Calculated properties

compound; space group; system; method; remark; result
Ni adatom defect in free-standing monolayer GaS; -; -; HSE; not checked against measurements; binding energy of the free neutral atom to the sheet (positive if bound) 1.70 eV
an antiparallel bilayer of PtS2 on HfS2 in AbC BaC stacking; -; sites lettered from the bottom, anions in capitals, strained to a common lattice; LDA; not checked against measurements; "energy difference relative to the AbC AcB stacking configuration 15.76 meV per unit cell; vdW gap d_vdW (atomic plane to atomic plane) 2.839 Å; potential step ΔV (upper minus lower vacuum) -239.4 mV; interlayer shear mode of rigid layers 14.4 cm⁻¹; interlayer breathing mode frequency in the rigid-layer approximation 29.7 cm⁻¹"
the gas-phase reaction SiCl(CH3)3 + Si(O)(OSiH3)3 → SiCl(CH2)(CH3)2 + Si(OH)(OSiH3)3; -; "second reactant: a molecular model of a non-bridging oxygen, which is an Si-O radical; surface modeled: silica"; ωB97M-V//ωB97X-D3(BJ); not checked against measurements; "reaction enthalpy ΔH_r (298 K) -81.3 kJ/mol; Δ_rG(100 °C, 1 bar) -84.6 kJ/mol; Δ_rG(200 °C, 1 bar) -85.9 kJ/mol; Δ_rG(300 °C, 1 bar) -87.4 kJ/mol; Δ_rG(400 °C, 1 bar) -89.0 kJ/mol"
gallium mononitride (GaN); F-43m; glide on (110) with slip vector 1/2[1-10]; PBEsol on r2SCAN geometries; not checked against measurements; γ_usf with in-plane atomic positions held fixed and relaxation along the plane normal 2946 mJ/m²
unpassivated silicon (100) in the p(2×2) tilted-dimer structure; -; "F atom (bonded to Ta; F-Ta 1.83 Å) of intact adsorbed TaF5, surface coverage 0.85 nm⁻²"; HSE06 ΔSCF on r2SCAN+rVV10 geometries; "its lab check passed, but had no case like this; partly dissociated, with a bond stretched by over 18%; less sure, as electrons probably drifted into a level that the hole pulls down"; F 1s binding energy (referenced to the vacuum level of the adsorbate-free surface, calibrated to one measured line) 691.51 eV
neutral As atom interacting with a neutral Hf atom in vacuum; -; state: lowest found, energy reference: free atoms; scalar-relativistic LDA; not checked against measurements; "interaction energy at a separation of 0.8 Å 473.4 eV; interaction energy at a separation of 0.9 Å 288.7 eV"
NH-precovered Ir(111) (3.9 NH per nm²) with adsorbed N2; -; 1.03 nm² surface supercell; rev-vdW-DF2; "the layer rearranges into a lower form than its reference; the search may have missed a lower arrangement of the layer"; "nearest surface Ir distance from adsorbate N 1.91 Å; N–N bond length in the adsorbate 1.12 Å"
germanium-I; -; germanium vacancy, net spin moment: 1 μB for charge -3, 0 μB for charge -4; HISS; such barriers missed their lab check, and real ones can be far lower; "classical e⁻ capture barrier (CCD curve crossing, q_initial = -3) 0.00 eV; Marcus barrier height for electron trapping at the defect with charge -3 0.00 eV; ΔE_b for h⁺ capture (Marcus), initial charge state -4 1.68 eV"
amorphous Si3N4 with 4.3 NH2 and 4.3 NH per nm²; -; methoxo(methyl)bis(methylcyclopentadienyl)hafnium adsorbed, 1.16 nm² cell; transition-state theory on r2SCAN+rVV10; "not checked against measurements; one patch of a glass that a learned potential made; the slab has a lower form"; "Arrhenius activation energy E_a,des for desorption of the intact molecule, T = 250 °C 0.93 eV; base-10 logarithm of the Arrhenius A factor for non-dissociative desorption in s⁻¹ at 250 °C 19.7; log10 of the molecular desorption rate constant in s⁻¹ at 150 °C 8.5; log10 of the molecular desorption rate constant in s⁻¹ at 250 °C 10.7; log10 of the molecular desorption rate constant in s⁻¹ at 350 °C 12.1; log10 of the molecular desorption rate constant in s⁻¹ at 450 °C 13.1"
gas-phase reaction MoBr → Mo + Br; -; -; a collision-limit estimate on r2SCAN-D4//PBE0-D3(BJ); not checked against measurements; "upper limit of log10 k∞ (k∞ in s⁻¹) at 200 °C -20.1; upper limit of log10 k∞ (k∞ in s⁻¹) at 300 °C -14.1; upper limit of log10 k∞ (k∞ in s⁻¹) at 400 °C -9.9"
an adlayer of atomic Br on N-terminated ε-TaN(10-11); -; 1.12 nm² cell; RPBE//rev-vdW-DF2; "not checked against measurements; the surface itself rearranges"; "ΔE_f per adsorbate at 8.9 nm^-2 vs. Br2(g), mean -1.32 eV; ΔE_f per adsorbate at 10.7 nm^-2 vs. Br2(g), mean -0.93 eV"
Ir_4 cluster on α-cristobalite SiO2(101) functionalized with F at 4.9 per nm²; -; unreacted on the surface; rev-vdW-DF2; "the same calculation in r2SCAN+rVV10 missed its lab check; rests on an intact structure that is metastable against reacting with the surface; the flat form isn't level"; energy of the heaped or upright form less the flat-lying form -1.47 eV
HBr* → Br* + H* on the Si-terminated C49-TiSi2(021) surface (a < c < b); -; -; rev-vdW-DF2; not checked against measurements; energy of reaction with all species adsorbed separately -1.75 eV
a-In–Ga–Zn–O with cation ratio In:Ga:Zn = 5:1:3; -; "O atom (neighbours Ga at 1.82 Å (which has 4 O), In at 2.19 Å (6 O), In at 2.21 Å (6 O); 2.72 Å from the defect) at an O vacancy holding one H (charge +1; as H on metal; the missing O was bonded to 2 In and 1 Zn; nearest metals In at 2.1 Å, In at 2.1 Å, Zn at 2.2 Å, In at 3.2 Å and Zn at 3.2 Å)"; r²SCAN; "not checked against measurements; a learned potential made the glass; without the cell's charged background, about 0.2 eV higher per unit of positive charge; with the core hole its sign may differ"; "initial-state ΔBE(O 1s) vs. the O mean in the defect-free film 0.14 eV; ΔE_B(O 1s, initial state) with respect to the same site in the defect-free cell 0.31 eV"
gas-phase dissociation Si(OH)2(OEt)2 → Si(OH)2(OEt) + OEt; -; -; ωB97M-V//ωB97X-D3(BJ); "not checked against measurements; a structure keeps a stray imaginary mode"; ΔE_diss(0 K) 5.32 eV
Co (0001), bare; -; "tricarbonyl(trimethylenemethane)ruthenium adsorbed on a full inhibitor layer of ethanol (bound by EtOH → C2H5O* + ½ H2; 5.4 per nm²), less one molecule per cell,, 1.47 nm² surface unit cell"; transition-state theory on r2SCAN+rVV10; "not checked against measurements; the reference layer relaxed to a lower form; with estimated vibrations"; log10 of the molecular desorption rate constant in s⁻¹ at 150 °C 12.7
oxidative addition reaction RhCl(PF3)2 + HCl → RhHCl2(PF3)2 in the gas phase; -; -; r2SCAN-D4//ωB97X-D3(BJ); the same calculation in ωB97M-V missed its lab check on activation energies; ΔH‡(298 K) relative to separated reactants on the singlet surface -39.1 kJ/mol
one additional H atom incorporated in an amorphous Pd80Si20 matrix; -; in one cell, at the most stable site, with nearby atoms Pd 1.75, Pd 1.90, Pd 2.04, Pd 2.19, Pd 2.23 Å away; r²SCAN; a learned potential made the glass; "partial charge on hydrogen from Bader analysis -0.09 e; approximate partial volume of H 2.6 Å^3; maximum host-atom displacement (Pd atom) 0.08 Å"
beta-Ga2O3; C2/m; Mn on Ga's site, charge +1, spin 3/2, on the Ga site with 6 O at a mean 2.00 Å, about Cs symmetry, nucleus: Mn with 6 O at 1.87 to 1.97 Å, part of the defect and with the most spin; r2SCAN on HSE06 geometries; "transition-metal guests' couplings missed their lab check; the orbital term is left out, and may be large"; "A_iso(⁵⁵Mn) -108 MHz; dipolar part T of the ⁵⁵Mn hyperfine interaction (A∥ = a_iso + 2T) 3.45 MHz"
Cu; Fm-3m; Ga on Cu's site; GGA-PBEsol; this method missed its lab check; "Ω_rel 2.9 Å^3; strain derivative of the formation energy under tensile biaxial strain in the (111) plane -38 meV/%; strain derivative of the defect formation energy under uniaxial tension along [100] -5 meV/%"
SiO2 on Si3N4; -; "N atom (bonded to 2 Si at 1.62 Å with an angle of 128°; 3.5 Å from the defect's centre; 3.7 Å into the amorphous Si3N4 from the interface) at an N vacancy (charge -1; 5.8 Å into the amorphous Si3N4 from the interface) in a stack"; PBEsol ΔSCF on HSE06 geometries; "atoms' shifts narrowly missed their lab check; one small model of the interface"; "N 1s core-level shift with respect to the mean binding energy in the interior of a-Si3N4 without the defect -2.61 eV; initial-state term of the N 1s XPS chemical shift, measured from the mean peak position within the amorphous Si3N4 layer of the model without the defect -2.43 eV; N 1s CLS, screening part (ref. mean line inside defect-free a-Si3N4) -0.18 eV"
InGaZnO4 (amorphous); -; O atom (bonded to 2 Ga and 1 Zn at 1.80 to 1.92 Å), sample 8, generated by quenching, no defect introduced; r²SCAN; "such values missed their lab check; a learned potential made the glass"; "NQCC C_Q for ¹⁷O 4.37 MHz; quadrupole asymmetry parameter η 0.60"
second intermediate in the aqueous cleavage of the Si-O bond of Si(OSiH3)2(OH)-OSiH3 (a cluster model of SiO2) by water (helped by ethylenediamine); -; "3 further explicit waters, etchant at 1 mol/L, associative path; at this point: adduct"; B3LYP-D4/C-PCM; -; interatomic distance r(Si-O) for the bond to the departing group 1.773 Å
decomposition of adsorbed MoO(OH)Cl2 to adsorbed MoOCl2 and OH over the Mo/N-terminated (001) surface of β-Mo2N; -; -; rev-vdW-DF2; this method missed its lab check; transition-state energy relative to the adsorbed reactant 1.16 eV